Calculated properties

Q: What does optB88-vdW//rev-vdW-DF2 give for Ru(10-11): cyclo[CH(O)CHCHCHCHCH]* → cyclo[CCH(O)CHCHCHCH]* + H* (remark: the same calculation in rev-vdW-DF2 missed its lab check)?
A: The activation barrier from the adsorbed reactant is 0.73 eV.

Q: What does optB88-vdW//rev-vdW-DF2 give for the surface reaction CNH2_ads → CNH_ads + H_ads on single-crystal Mo(321) (remark: the same calculation in rev-vdW-DF2 missed its lab check)?
A: The activation barrier from the adsorbed reactant is 0.99 eV.

Q: What does RPBE//rev-vdW-DF2 give for the reaction ring-C6* → chain-C6* on Al-terminated RuAl(100) (chain-C6: a chain of bare carbon atoms, ring-C6: a ring of bare carbon atoms)?
A: The activation barrier from the adsorbed reactant is 0.22 eV.

Task: estimate the r2SCAN+rVV10//rev-vdW-DF2 result for the surface reaction CH3CHOH_ads → CH2CHOH_ads + H_ads on single-crystal Cu(111) (remark: the same calculation in rev-vdW-DF2 missed its lab check).
Answer: activation barrier from the adsorbed reactant 0.96 eV

Q: What does r2SCAN+rVV10//rev-vdW-DF2 give for the bond-breaking step HCOOH* → CHOH* + O* on chlorine-precovered rhodium (111), 6.0 Cl nm⁻² (surface cell area 1.01 nm²) (remark: the same calculation in rev-vdW-DF2 missed its lab check on clean surfaces' barriers; the slab's lower magnetic state isn't used)?
A: The activation barrier from the adsorbed reactant is 1.71 eV, the reverse activation barrier from the separately adsorbed products is 0.87 eV, the energy of the transition state relative to the gas-phase reactant is 0.78 eV and the energy of the transition state less that on the clean surface, both relative to the gas is 0.67 eV.

Task: estimate the optB88-vdW//rev-vdW-DF2 result for bond cleavage in Mo(PF3)2* yielding Mo(PF3)* and PF3* on a hexagonal MoSi2(10-11) surface terminated by Si atoms (remark: the same calculation in rev-vdW-DF2 missed its lab check; only an estimate, as no saddle converged).
Answer: activation barrier from the adsorbed reactant 1.30 eV

Q: What does r2SCAN+rVV10//rev-vdW-DF2 give for the reaction Ti(C2H5)CpCl2* → TiCpCl2* + C2H5* on Al-terminated Al3Ti(110) (remark: the same calculation in rev-vdW-DF2 missed its lab check; a bond is so stretched that an adsorbate may be little more than its pieces; may include the slab's own magnetism; the barrier may be far too high, as the path may not begin at the reactant's lowest pose)?
A: The activation barrier from the adsorbed reactant is 0.76 eV.

Task: estimate the optB88-vdW//rev-vdW-DF2 result for the reaction AlH(CH3)Cl* → AlHCl* + CH3* on Al/Sc-terminated Al3Sc(111) (remark: the same calculation in rev-vdW-DF2 missed its lab check).
Answer: activation barrier from the adsorbed reactant 0.73 eV and energy of the transition state relative to the gas-phase reactant -0.99 eV